Simulation summary

Crystal & Space group & Functional & Remark & Enthalpy of mixing ΔH$_{mix}$ from the Pm end members SnGe$_3$SSe$_3$ and SnGe$_3$TeSe$_3$ [meV atom⁻¹] \\
\hline
ordered Sn0.25Ge0.75Te0.125S0.125Se0.75 & Cm & HSE03 & doubtful: it includes the strain energy of another functional's geometry & 1.401 \\